## CH₂C(C)NH₂(ads) → CHC(C)NH₂(ads) + H(ads) on the Co(0001) surface
harmonic transition-state theory on RPBE//rev-vdW-DF2 results
log10 kf(200 °C) in s⁻¹: 8.2
log10 kf(300 °C) in s⁻¹: 9.1
log10 kf(400 °C) in s⁻¹: 9.8
300 °C reverse rate constant per site at unit coverages, log10(k/s⁻¹): 7.9

## calcium iridium silicide (CaIrSi₃) in I4mm, #107, r2SCAN-relaxed structure
r2SCAN + spin-orbit coupling + Boltzmann transport with a constant mean free path results
remark: not checked against measurements
[ρ(B) − ρ(0)]/ρ(0) (orbital, B ⊥ J, mean of three axes, Bλ = 100 T nm): 1.2 %
[ρ(B) − ρ(0)]/ρ(0) (orbital, B ⊥ J, mean of three axes, Bλ = 1000 T nm): 33 %
orbital Δρ∥/ρ0 averaged over three axes at Bℓ = 100 T·nm: 0.48 %
orbital Δρ∥/ρ0 averaged over three axes at Bℓ = 1000 T·nm: 13 %

## MgAg₂In intermetallic in Fm3̄m, #225
TASK results
remark: not checked against measurements; the lattice has imaginary phonons at 295 K in one or more functionals
G/A (ballistic) across (001): 0.618 ×10¹⁵ S/m²
G/A (ballistic) across (110): 0.607 ×10¹⁵ S/m²
G/A (ballistic) across (111): 0.629 ×10¹⁵ S/m²
average Sharvin conductance per unit area over all plane orientations: 0.617 ×10¹⁵ S/m²

## amorphous SiO2 with one OH group to six Si (modelled as Si36O75H6), one NH3 molecule, at one cell's lowest site, centred 2.26 Å from the nearest atom of the undisturbed glass, closest contact N to H 1.55 Å, at rest
r2SCAN+rVV10 results
remark: the glass is a bond-switching model
highest harmonic frequency of the guest (host atoms fixed): 3580 1/cm
2nd highest harmonic vibrational wavenumber of the guest in the rigid glass: 3540 1/cm
3rd highest guest harmonic frequency in the frozen-host approximation: 3430 1/cm
4th highest harmonic normal-mode frequency of the gas species with the glass network fixed: 1640 1/cm
5th highest harmonic normal-mode frequency of the gas species with the glass network fixed: 1610 1/cm
6th highest harmonic normal-mode frequency of the gas species with the glass network fixed: 1120 1/cm